First-principles data

With PBEsol+D3(BJ), we obtain for C4H4N8 [P21/c] (at 4 GPa) (remark: doubtful) an orientationally averaged effective hole mass (harmonic average) of 2.152 m_e.
Calculations on BaLu$_2$O$_4$ [#227] with TASK yield an orientationally averaged effective hole mass (harmonic average) of 1.475 m_e.
Calculations on MgCdHg$_4$Se$_2$Te$_4$ [#5] with r2SCAN meta-GGA (remark: doubtful) yield an orientationally averaged effective hole mass (harmonic average) of 0.719 m_e.
With r2SCAN meta-GGA, we obtain for Li$_2$MnSnSe$_4$ [#82] (under biaxial strain of +3% in the (110) plane, other dimensions fixed) (remark: doubtful) an orientationally averaged effective hole mass (harmonic average) of 0.934 m_e.
With DFT (PBEsol), we obtain for Sc$_2$GaF$_9$ [#164] (uniaxially strained by -1.2% along [0001]) (remark: doubtful) an orientationally averaged effective hole mass (harmonic average) of 3.122 m_e.
With DFT (PBEsol), we obtain for HfZr$_3$O$_8$ [#115] (remark: doubtful) an orientationally averaged effective hole mass (harmonic average) of 1.612 m_e.
With HISS, we obtain for C$_{18}$H$_{10}$O$_4$ [#2] (remark: doubtful) an orientationally averaged effective hole mass (harmonic average) of 0.835 m_e.
Calculations on C6Cl4O2 [P21/c] (-1.5% biaxial strain in the (001) plane) with rVV10 yield an orientationally averaged effective hole mass (harmonic average) of 2.021 m_e, a ΔE vs. the undeformed cell of 0.416 meV atom⁻¹ and an avg. in-plane stress (+ = tension) of -0.276 GPa.
With MVS, we obtain for CdP$_2$ [#33] ((100) in-plane biaxial strain of +1%) an orientationally averaged effective hole mass (harmonic average) of 0.605 m_e.
Calculations on C$_{20}$H$_{14}$N$_2$ [#2] (at 3 GPa) with r2SCAN+D3(BJ) yield an orientationally averaged effective hole mass (harmonic average) of 2.451 m_e.
Calculations on Pd$_2$PtHg$_2$O$_8$ [#12] with LAK yield an orientationally averaged effective hole mass (harmonic average) of 2.727 m_e.
With DFT (PBEsol), we obtain for CdI$_3$ [#5] ((100) in-plane biaxial strain of +1.6%) an orientationally averaged effective hole mass (harmonic average) of 1.347 m_e, a median optical transition energy of 4.609 eV, a ΔE vs. the undeformed cell of 0.606 meV atom⁻¹ and an avg. in-plane stress (+ = tension) of 0.175 GPa.
Calculations on BaSnV2O8 [P-3m1] with WC yield an orientationally averaged effective hole mass (harmonic average) of 2.048 m_e, a G$_{VRH}$ of 23.32 GPa, a VRH-averaged elastic modulus E of 63.73 GPa, a C11 of 133.1 GPa and a C12 of 73.07 GPa.
With r2SCAN meta-GGA, we obtain for YbBiO$_4$ [#141] (remark: doubtful) an orientationally averaged effective hole mass (harmonic average) of 1.223 m_e.
With LDA+SOC, we obtain for HfSSe [#186] an orientationally averaged effective hole mass (harmonic average) of 0.256 m_e.
With rev-vdW-DF2, we obtain for CH4N2Se [P4/nmm] (at 1 GPa) an orientationally averaged effective hole mass (harmonic average) of 1.579 m_e.
Calculations on pentaerythritol (C$_5$H$_{12}$O$_4$) (at 2 GPa) with MS-B86bl yield an orientationally averaged effective hole mass (harmonic average) of 2.811 m_e.
With vdW-DF2, we obtain for Pb$_3$SnMgTe$_5$ [#160] (uniaxially strained by -3% along [11-20]) an orientationally averaged effective hole mass (harmonic average) of 0.246 m_e.
Calculations on SnSiGeO$_6$ [#1] (under biaxial strain of +2.4% in the (010) plane, other dimensions fixed) with DFT (PBEsol) (remark: doubtful) yield an orientationally averaged effective hole mass (harmonic average) of 4.540 m_e.
Calculations on C$_4$H$_8$N$_2$S$_2$ [#15] (at 4 GPa) with rVV10 yield an orientationally averaged effective hole mass (harmonic average) of 2.073 m_e.
Calculations on BaMg$_2$P$_2$ [#139] with DFT-LDA yield an orientationally averaged effective hole mass (harmonic average) of 0.493 m_e.
Calculations on CdSb$_4$Te$_7$ [#164] with HLE16 yield an orientationally averaged effective hole mass (harmonic average) of 0.251 m_e.
Calculations on ZrSHCl [#160] with optB86b-vdW yield an orientationally averaged effective hole mass (harmonic average) of 0.868 m_e.
With r2SCAN meta-GGA, we obtain for C$_{28}$H$_{14}$S$_2$ [#2] an orientationally averaged effective hole mass (harmonic average) of 2.432 m_e.